Computed values

compound, case, functional, remark, result
aqueous oxidation of the Si-H bond in SiF3-H by H2O2 with HCl, "1 mol dm⁻³ preassociated etchant, 3 further water molecules treated explicitly, oxidation in more than one elementary step", ωB97M-V/C-PCM//B3LYP-D4, this method missed its lab check, "Gibbs free energy of association of the separated reactants into the reactant complex at 25 °C 27.5 kJ mol⁻¹; ΔG(INT) vs. separated reactants (adduct, 25 °C) 61.8 kJ mol⁻¹; Gibbs energy of the second transition state relative to the separated reactants (Si-O forms, H-O forms, Si-H breaks, O-O breaks and H transfer, 25 °C) 107.3 kJ/mol; Gibbs free energy of the product complex relative to the separated reactants at 25 °C -428.6 kJ mol⁻¹"
cleavage of the Si–O bond by HF in water for the Si(OH)2F-OSi(OH)3 cluster model of SiO2, "1 explicit waters beyond the reactants, c(etchant) = 1 mol/L, associative", PBE0-D3(BJ)/SMD//B3LYP-D4, this method missed its lab check, "Gibbs free energy of association of the separated reactants into the reactant complex at 25 °C 16.6 kJ mol⁻¹; G_rel of the Si–F bond-forming, H-transfer transition state TS1 (25 °C, zero at separated reactants) 46.4 kJ mol⁻¹; free energy of intermediate 1 (adduct) at 25 °C with respect to the separated reactants 35.1 kJ mol⁻¹; G(INT2, adduct) − G(separated reactants) at 25 °C 21.6 kJ mol⁻¹; free energy of the third transition state (2 hydrogen transfers) relative to the isolated reactants at 25 °C 56.2 kJ mol⁻¹; relative free energy ΔG of the adduct INT3 at 25 °C with the separated reactants as reference 37.6 kJ mol⁻¹"
reaction of the F⁻ anion with SiH2(GeH3)–GeH3 (model compound for SiGe) that cleaves the Si–Ge linkage in water, "1 explicit waters beyond the reactants, c(etchant) = 1 mol/L, associative", DLPNO-CCSD(T)/CBS//B3LYP-D4 plus ωB97M-V/SMD solvation, "this method missed its lab check; with so few waters the separated reactants lie too high, so the etchant seems too reactive", "Gibbs free energy of association of the separated reactants into the reactant complex at 25 °C 29.7 kJ mol⁻¹; free energy of the Si–F bond-forming transition state TS1 relative to the isolated reactants at 25 °C 33.2 kJ mol⁻¹; free energy of intermediate 1 (adduct) at 25 °C with respect to the separated reactants 4.1 kJ mol⁻¹; second-intermediate free energy referenced to the free reactants (bond broken, entering group bonded to the centre, 25 °C) 22.8 kJ mol⁻¹; Gibbs free energy change ΔG from the free reactants to the 3rd intermediate (bond broken, central atom bearing a new group) at 25 °C 29.5 kJ mol⁻¹; Gibbs free energy of the fourth transition state (H transfer) relative to the separated reactants at 25 °C 47.8 kJ mol⁻¹"
Ge–O bond cleavage by aqueous F⁻ in Ge(OH)3-OSiH3 (a cluster model of SiGe oxide), "without additional explicit water molecules, etchant 1 mol L⁻¹, associative route", LC-ωPBE-D3(BJ)/SMD//B3LYP-D4, "this method missed its lab check; with so few waters the separated reactants lie too high, so the etchant seems too reactive", "Gibbs free energy of association of the separated reactants into the reactant complex at 25 °C -32.9 kJ mol⁻¹; free energy of the Ge–F bond-forming transition state TS1 relative to the isolated reactants at 25 °C -22.5 kJ mol⁻¹; ΔG(INT) vs. separated reactants (adduct, 25 °C) -66.2 kJ mol⁻¹; ΔG_TS2 relative to the free reactants (Ge-O breaking, T = 25 °C) 5.6 kJ mol⁻¹; Gibbs free energy of the product complex relative to the separated reactants at 25 °C -13.5 kJ mol⁻¹"
Si-Si bond oxidation by Br2 in water (silicon cluster model Si(SiH3)(OH)2-SiH3), "3 extra explicit waters, c(etchant) = 1 mol/L, oxidation in one step", ωB97M-V/SMD//B3LYP-D4, this method missed its lab check, "Gibbs free energy of association of the separated reactants into the reactant complex at 25 °C 22.6 kJ mol⁻¹; ΔGTS relative to separated reactants, 2 Si-Br bond formations, Si-Si scission and Br-Br scission, 25 °C 70.3 kJ mol⁻¹; Gibbs free energy of the product complex relative to the separated reactants at 25 °C -331.7 kJ mol⁻¹"
"reaction in which H2SO4 cleaves the Ti–N bond of Ti(OH)3-NHTi(OH)3, a model fragment of an oxidised titanium nitride surface, in an aqueous medium", "1 M pre-complexed etchant, +3 explicit H2O, new metal-ligand bond forms first", r2SCAN-D4/SMD//B3LYP-D4, "this method missed its lab check; includes the metal's uptake of water; the metal may hold too few waters; forms with a further bridge, which can be much lower, were left out", Gibbs free energy of association of the separated reactants into the reactant complex at 25 °C -80.0 kJ mol⁻¹; free energy of the Ti–O bond-forming transition state TS1 relative to the isolated reactants at 25 °C -62.3 kJ mol⁻¹; free energy at 25 °C of the third activated complex (cleavage of the Ti-N bond) with the separated reactants taken as zero -67.6 kJ mol⁻¹
oxidation of SiH2(SiH3)-H at its Si-H bond by CH3C(O)OOH with added HF in aqueous solution (cluster model of Si), one-step oxidation by 1 molar preassociated etchant with 3 added explicit waters, LC-ωPBE-D3(BJ)/SMD//B3LYP-D4, this method missed its lab check, "Gibbs free energy of association of the separated reactants into the reactant complex at 25 °C 26.4 kJ mol⁻¹; GTS − G_reactants (separated reactants) for forming Si-O and H-O, breaking Si-H and O-O and transferring H, at 25 °C 156.2 kJ mol⁻¹; Gibbs free energy of the product complex relative to the separated reactants at 25 °C -397.1 kJ mol⁻¹"
"Ge(OGeH3)3-GeH3 + HF2⁻ in water, Ge-Ge bond cleavage (cluster model of native-oxide-capped germanium)", "explicit solvation by 3 further H2O, 1 mol dm⁻³ etchant, by an associative mechanism", LC-ωPBE-D3(BJ)/SMD//B3LYP-D4, this method missed its lab check, "Gibbs free energy of association of the separated reactants into the reactant complex at 25 °C 19.7 kJ mol⁻¹; free energy of the Ge–F bond-forming transition state TS1 relative to the isolated reactants at 25 °C 57.6 kJ mol⁻¹; free energy of intermediate 1 (adduct) at 25 °C with respect to the separated reactants 37.4 kJ mol⁻¹; second-intermediate free energy referenced to the free reactants (bond broken, entering group bonded to the centre, 25 °C) 144.8 kJ mol⁻¹; Gibbs energy ΔG of transition state 3 (hydrogen transfer step) with respect to infinitely separated reactants at 25 °C 141.3 kJ mol⁻¹; Gibbs free energy of the product complex relative to the separated reactants at 25 °C 2.6 kJ mol⁻¹"
the aqueous cleavage of the Si-H bond of Si(SiH3)F2-H (a cluster model of silicon) by water (helped by NH3), "3 further explicit waters, etchant at 1 mol/L, associative path", ωB97M-V/SMD//B3LYP-D4, this method missed its lab check, "Gibbs free energy of association of the separated reactants into the reactant complex at 25 °C 23.9 kJ mol⁻¹; Gibbs free energy of the first transition state (Si-O bond formation and 2 H transfers) relative to the separated reactants at 25 °C 26.6 kJ mol⁻¹; ΔG(INT) vs. separated reactants (adduct, 25 °C) -21.9 kJ mol⁻¹; G_rel of the second TS (Si–H bond rupture with H transfer, 25 °C, zero at the isolated reactants) 40.5 kJ mol⁻¹; Gibbs free energy of the product complex relative to the separated reactants at 25 °C -95.7 kJ mol⁻¹"
the aqueous cleavage of the Ge-Si bond of GeH(OH)2-SiH3 (a cluster model of SiGe) by OH⁻ with N(CH3)4⁺, "3 further explicit waters, etchant at 1 mol/L, its parts already together, associative path", ωB97M-V/SMD//B3LYP-D4, this method missed its lab check, "Gibbs free energy of association of the separated reactants into the reactant complex at 25 °C 3.1 kJ mol⁻¹; Gibbs free energy of the first transition state (Ge-O bond formation and 2 H transfers) relative to the separated reactants at 25 °C 29.5 kJ mol⁻¹; free energy of intermediate 1 (adduct) at 25 °C with respect to the separated reactants 8.0 kJ mol⁻¹; ΔG_TS2 relative to the free reactants (Ge-Si breaking, T = 25 °C) 71.5 kJ mol⁻¹; second-intermediate free energy referenced to the free reactants (bond broken, entering group bonded to the centre, 25 °C) 65.7 kJ mol⁻¹; Gibbs energy ΔG of transition state 3 (hydrogen transfer step) with respect to infinitely separated reactants at 25 °C 71.9 kJ mol⁻¹"
the aqueous cleavage of the Si-As bond of SiH2(OH)-AsH2 (a cluster model of arsenic-doped silicon) by F⁻ with NH4⁺, "3 further explicit waters, etchant at 1 mol/L, its parts already together, associative path", PBE0-D3(BJ)/SMD//B3LYP-D4, this method missed its lab check, "Gibbs free energy of association of the separated reactants into the reactant complex at 25 °C 14.9 kJ mol⁻¹; free energy of the Si–F bond-forming transition state TS1 relative to the isolated reactants at 25 °C 40.9 kJ mol⁻¹; free energy of intermediate 1 (adduct) at 25 °C with respect to the separated reactants 28.6 kJ mol⁻¹; ΔG_TS2 relative to the free reactants (Si-As breaking, T = 25 °C) 36.6 kJ mol⁻¹; second-intermediate free energy referenced to the free reactants (bond broken, entering group bonded to the centre, 25 °C) 22.7 kJ mol⁻¹; Gibbs energy ΔG of transition state 3 (hydrogen transfer step) with respect to infinitely separated reactants at 25 °C 23.3 kJ mol⁻¹"
the aqueous cleavage of the Si-N bond of SiF3-NHSiF3 (a cluster model of silicon nitride) by acid hydrolysis with H3O⁺, "3 further explicit waters, etchant at 1 mol/L, associative path", PBE0-D3(BJ)/SMD//B3LYP-D4, "this method missed its lab check; probably too high, as the hydronium must stay beside the bond", "Gibbs free energy of association of the separated reactants into the reactant complex at 25 °C 30.6 kJ mol⁻¹; free energy of the Si–O bond-forming transition state TS1 relative to the isolated reactants at 25 °C 46.4 kJ mol⁻¹; free energy of intermediate 1 (adduct) at 25 °C with respect to the separated reactants 35.2 kJ mol⁻¹; G(INT2, adduct) − G(separated reactants) at 25 °C 38.9 kJ mol⁻¹; Gibbs energy ΔG of transition state 3 (hydrogen transfer step) with respect to infinitely separated reactants at 25 °C 44.0 kJ mol⁻¹; relative free energy ΔG of the adduct INT3 at 25 °C with the separated reactants as reference 22.3 kJ mol⁻¹"